Q: What does r2SCAN give for COsV2 in P63/mmc, No. 194?
A: The bulk elastic modulus is 305 GPa.